Simulation summary

compound; space group; system; method; result
cubic CuRhRuZr; F-43m, no. 216; wavelength: 633, thickness: 10; r2SCAN; "C* (CIE L*C*h) 4; planar-surface αs 35 %; luminous transmittance in daylight (10 nm film) 24 %; bandwidth of hyperbolic dispersion 0.00 eV; ΔR between polarizations at 633 nm 0 points; mean absorption cross section per unit volume of a small sphere in water at wavelengths from 400 to 700 nm 12.0 μm² per μm³"
cubic Sn3YSb4; Pm-3m, no. 221; wavelength: 532, thickness: 10; PBE; "C* (CIE L*C*h) 7; planar-surface αs 25 %; light transmittance τv for a 10-nm-thick layer 24 %; bandwidth of hyperbolic dispersion 0.00 eV"
tetragonal MgBaK3Si; P4/nmm, no. 129; wavelength: 633, thickness: 10; PBEsol; "C* (CIE L*C*h) 7; planar-surface αs 55 %; luminous transmittance in daylight (10 nm film) 58 %; bandwidth of hyperbolic dispersion 0.00 eV; ΔR between polarizations at 633 nm 9 points; mean absorption cross section per unit volume of a small sphere in water at wavelengths from 400 to 700 nm 35.1 μm² per μm³"
tetragonal ThGeSe; I4/mmm, no. 139; wavelength: 633, thickness: 10; r²SCAN+rVV10; "C* (CIE L*C*h) 6; planar-surface αs 54 %; luminous transmittance in daylight (10 nm film) 42 %; bandwidth of hyperbolic dispersion 0.88 eV; ΔR between polarizations at 633 nm 14 points"
orthorhombic Al6NaGe; Cmcm, no. 63; wavelength: 633, thickness: 10; r²SCAN+rVV10; "C* (CIE L*C*h) 6; planar-surface αs 22 %; luminous transmittance in daylight (10 nm film) 8 %; bandwidth of hyperbolic dispersion 0.81 eV; ΔR between polarizations at 633 nm 10 points"
Ta3Be2; P4/mbm; wavelength: 633, thickness: 10; PBE; "C* (CIE L*C*h) 4; planar-surface αs 42 %; luminous transmittance in daylight (10 nm film) 33 %; bandwidth of hyperbolic dispersion 0.00 eV; ΔR between polarizations at 633 nm 5 points"
SrAgPb; P63/mmc; wavelength: 633, thickness: 10; r²SCAN+rVV10; "C* (CIE L*C*h) 7; planar-surface αs 45 %; luminous transmittance in daylight (10 nm film) 28 %; bandwidth of hyperbolic dispersion 0.29 eV; ΔR between polarizations at 633 nm 13 points"
cubic AuPdNb6; Pm-3, no. 200; wavelength: 633, thickness: 10; r2SCAN; "C* (CIE L*C*h) 1; planar-surface αs 31 %; luminous transmittance in daylight (10 nm film) 12 %; bandwidth of hyperbolic dispersion 0.00 eV; ΔR between polarizations at 633 nm 0 points; mean absorption cross section per unit volume of a small sphere in water at wavelengths from 400 to 700 nm 9.5 μm² per μm³"